DFT results

PBE0-1/3 predicts that CsFeGeKTe₄ (space group I222) has a largest spin moment on one atom of 3.660 μB.
r²SCAN gives BaCu3O4 (space group Cmmm) a largest spin moment on one atom of 0.567 μB.